DFT results

GGA-PBEsol predicts that interstitial S (S_i) diffusion in tetragonal rutile tin dioxide (path: the lowest for long-range travel along one line, charge +2) (remark: a rival form or path lies close; not checked against measurements) has a ΔP_min, lowest principal value of the transition-state elastic dipole tensor less the orientational average of the ground-state one (P > 0 for expansion) of -13.8 eV, a ΔP_2 (ΔP_1 ≤ ΔP_2 ≤ ΔP_3), principal values of the saddle-point elastic dipole minus the orientation-averaged ground-state dipole, positive = expansive of -5.8 eV and a max. principal value of the migration dipole tensor, transition state minus orientational average of the ground state (> 0 for expansion) of 4.3 eV.

r²SCAN gives interstitial Ar (Ar_i) diffusion in sinoite (disilicon dinitride oxide) (path: the lowest for long-range travel along one line, charge 0) (remark: not checked against measurements) a ΔP_min, lowest principal value of the transition-state elastic dipole tensor less the orientational average of the ground-state one (P > 0 for expansion) of -4.7 eV, a ΔP_2 (ΔP_1 ≤ ΔP_2 ≤ ΔP_3), principal values of the saddle-point elastic dipole minus the orientation-averaged ground-state dipole, positive = expansive of 0.8 eV and a max. principal value of the migration dipole tensor, transition state minus orientational average of the ground state (> 0 for expansion) of 6.7 eV.

r²SCAN predicts that diffusion of Zn-site Mg via Zn vacancies in zinc-blende ZnS (path: the lowest for long-range travel, charge -2) (remark: a rival form or path lies close; not checked against measurements) has a ΔP_min, lowest principal value of the transition-state elastic dipole tensor less the orientational average of the ground-state one (P > 0 for expansion) of -5.3 eV, a ΔP_2 (ΔP_1 ≤ ΔP_2 ≤ ΔP_3), principal values of the saddle-point elastic dipole minus the orientation-averaged ground-state dipole, positive = expansive of -1.3 eV and a max. principal value of the migration dipole tensor, transition state minus orientational average of the ground state (> 0 for expansion) of 2.3 eV.

r²SCAN gives diffusion of Ca-site In via Ca vacancies in calcium fluoride (Fm-3m) (path: the lowest for long-range travel, charge -1) (remark: not checked against measurements) a ΔP_min, lowest principal value of the transition-state elastic dipole tensor less the orientational average of the ground-state one (P > 0 for expansion) of 3.8 eV, a ΔP_2 (ΔP_1 ≤ ΔP_2 ≤ ΔP_3), principal values of the saddle-point elastic dipole minus the orientation-averaged ground-state dipole, positive = expansive of 11.8 eV and a max. principal value of the migration dipole tensor, transition state minus orientational average of the ground state (> 0 for expansion) of 14.6 eV.

r²SCAN predicts that interstitial Cr (Cr_i) diffusion in rutile germanium dioxide (P4_2/mnm) (path: the lowest for long-range travel along one line, charge +3) (remark: a rival form or path lies close; the supercell may bias an open shell's anisotropy; not checked against measurements) has a ΔP_min, lowest principal value of the transition-state elastic dipole tensor less the orientational average of the ground-state one (P > 0 for expansion) of -10.7 eV, a ΔP_2 (ΔP_1 ≤ ΔP_2 ≤ ΔP_3), principal values of the saddle-point elastic dipole minus the orientation-averaged ground-state dipole, positive = expansive of 6.6 eV and a max. principal value of the migration dipole tensor, transition state minus orientational average of the ground state (> 0 for expansion) of 16.1 eV.